r2SCAN+D4 predicts that ZnSe·2H2O in #31 has a formation energy from the elements of -0.97 eV atom⁻¹.

r²SCAN gives Hf7Ge3O20 in #1 a formation energy from the elements of -3.13 eV atom⁻¹.

r2SCANh predicts that Lu3Ta2O9(OH) in #9 has a formation energy from the elements of -3.33 eV atom⁻¹.

r²SCAN predicts that the tantalum molybdenum boride Ta3MoB8 in #69 has a formation energy from the elements of -0.59 eV atom⁻¹.

r2SCAN+U gives the calcium nickel manganese oxide CaNiMn2O6 in #65 a formation energy from the elements of -2.00 eV atom⁻¹.

r²SCAN predicts that Ba3BN3 in #123 has a formation energy from the elements of -1.01 eV atom⁻¹.

r2SCAN+U gives the copper manganese fluoride CuMnF4 in #14 a formation energy from the elements of -2.39 eV atom⁻¹.

r2SCAN+U gives Cs2Co2O5 in P321 a formation energy from the elements of -1.18 eV atom⁻¹.

PBE gives Sr5Sb3Cl in #193 a formation energy from the elements of -1.35 eV atom⁻¹.

r2SCAN+rVV10 gives TlInSb2O8 in #44 a formation energy from the elements of -1.49 eV atom⁻¹.

r²SCAN gives the barium copper silicide BaCuSi3 in #107 a formation energy from the elements of -0.25 eV atom⁻¹.

PBE gives the barium magnesium germanide BaMg2Ge2 in #139 a formation energy from the elements of -0.48 eV atom⁻¹.

r2SCAN+rVV10 predicts that PbC8Bi in #47 has a formation energy from the elements of 0.14 eV atom⁻¹.

r²SCAN predicts that LuW2B6 in P6/mmm has a formation energy from the elements of -0.39 eV atom⁻¹.

r²SCAN gives Ra2NiTeO6 in Fm-3m a formation energy from the elements of -1.99 eV atom⁻¹.

r²SCAN gives Ru3Sn2S2 in R-3m a formation energy from the elements of -0.29 eV atom⁻¹.

r2SCAN+rVV10 gives the rubidium rhenium iodide Rb2ReI6 in #87 a formation energy from the elements of -0.83 eV atom⁻¹.

HSE06 gives CaMg2Sb2 in P-3m1 a formation energy from the elements of -0.85 eV atom⁻¹.

In the lab, ZnTe (F-43m) shows a formation enthalpy of -28.1 kcal/mol (298 K). r2SCAN+rVV10 gives the zinc telluride ZnTe in #181 a formation energy from the elements of -0.39 eV atom⁻¹.

r²SCAN gives α-ThSi2-type LaGe2 in I41/amd a formation energy from the elements of -0.75 eV atom⁻¹.

r²SCAN predicts that CaNiRu2B2 in Imma has a formation energy from the elements of -0.34 eV atom⁻¹.

r²SCAN gives BaSrTiGeO6 in #216 a formation energy from the elements of -2.92 eV atom⁻¹.

r2SCAN+rVV10 gives Pb2SnC12F6 in #1 a formation energy from the elements of -1.06 eV atom⁻¹.

r2SCAN+U predicts that CoGeF8 in #14 has a formation energy from the elements of -2.12 eV atom⁻¹.